DFT results

Q: What does HSE06 give for LuNa2GaS4 (I-4, tetragonal)?
A: The calculated minimum direct band gap is 4.350 eV.

Task: estimate the HSE06 result for delafossite AgAlO2 (R-3m, rhombohedral).
Answer: calculated minimum direct band gap 4.199 eV

Task: estimate the HSEsol result for CsI2 (C2/m, monoclinic).
Answer: calculated minimum direct band gap 2.484 eV

Task: estimate the r2SCAN result for Cd2SnS2Te (P3m1, trigonal) (constrained to the Pb2SnS2Te lattice).
Answer: calculated minimum direct band gap 0.253 eV

Q: What does DD-r²SCANH give for LaAl2LuO6 (P3m1)?
A: The calculated minimum direct band gap is 5.622 eV.

Task: estimate the DD-r²SCANH result for Ga2Al3P3As2 (Imm2, orthorhombic) (constrained to the Ga2Al3P3Sb2 lattice).
Answer: calculated minimum direct band gap 2.261 eV

Task: estimate the PBE0@PBE result for MgHgS2 (P-4m2, tetragonal).
Answer: calculated minimum direct band gap 2.814 eV

Q: What does HSE06 give for HgGa2Se2 (R-3m, rhombohedral)?
A: The calculated minimum direct band gap is 2.260 eV.

Q: What does HSE06 give for marcasite FeS2 (Pnnm, orthorhombic) (under 2 GPa pressure)?
A: The calculated minimum direct band gap is 2.783 eV.

Experiment gives unstrained Mg2SiO4 (forsterite, Pnma) a band gap of 8.8 eV.
Task: estimate the HSE06 result for Mg2SiO4 (Fd-3m) (-3% uniaxial strain along [111]).
Answer: calculated minimum direct band gap 7.055 eV

Q: What does PBEsol give for CuBC4N4 (P-43m, cubic) (-1.6% isotropic strain within the (001) plane)?
A: The calculated minimum direct band gap is 3.418 eV.

Task: estimate the B3LYP result for FrCsPb2F6 (Fm-3m) (-0.8% biaxial strain in the (111) plane).
Answer: calculated minimum direct band gap 4.459 eV, E_strained − E_unstrained 0.489 meV/atom and average in-plane normal stress (+ tensile, − compressive) -0.408 GPa

Q: What does HISS+SOC give for RbCsAg3AuAs2 (Cm, monoclinic) (constrained to the RbCsAg3AuP2 lattice)?
A: The calculated minimum direct band gap is 1.592 eV.

Q: What does HSE06 give for Ga2Al5N7 (R3m, rhombohedral)?
A: The calculated minimum direct band gap is 4.118 eV.

Task: estimate the r²SCAN50 result for AlB2PAs2 (Imm2, orthorhombic).
Answer: calculated minimum direct band gap 4.367 eV

Q: What does r2SCAN give for CaCl2-type PtO2 (uniaxial [001] strain of -4.5%, laterally clamped)?
A: The calculated minimum direct band gap is 1.265 eV.

Q: What does r²SCAN0 give for MgCd4S2Se3 (Imm2, orthorhombic) (-1.5% isotropic strain within the (001) plane)?
A: The calculated minimum direct band gap is 2.892 eV.

Q: What does HSE06 give for MgZn4Se2Te3 (R3m, rhombohedral) (-2% [1-100] uniaxial strain)?
A: The calculated minimum direct band gap is 1.491 eV, the E_strained − E_unstrained is 2.144 meV/atom and the stress along the uniaxial loading direction (positive for tension) is -1.237 GPa.

Q: What does GW (G0W0 from r²SCAN) give for MgAl2Se4 (I-42m, tetragonal)?
A: The calculated minimum direct band gap is 3.845 eV.

As measured, GeSe2 (P21/c) has a band gap of 2.5 eV (crystalline).
Task: estimate the PBEsol result for GeSe2 (P3121).
Answer: calculated minimum direct band gap 1.090 eV

Task: estimate the r2SCAN result for Ta2WO8 (Cm, monoclinic) (remark: doubtful: two programs disagree under PBEsol).
Answer: calculated minimum direct band gap 2.591 eV

Task: estimate the HSE06 result for K2Mg2Si2O7 (P-31m, trigonal) (under 3 GPa pressure).
Answer: calculated minimum direct band gap 7.261 eV

Q: What does WC give for InAl3P4 (P3m1, trigonal)?
A: The calculated minimum direct band gap is 1.644 eV.

Q: What does TASK give for HfSnO4 (Cmmm, orthorhombic) (-1.5% isotropic strain within the (100) plane)?
A: The calculated minimum direct band gap is 4.092 eV.